When CrBS3 [R-3] is calculated with GGA-PBE, the theoretical Eg is 1.40 eV.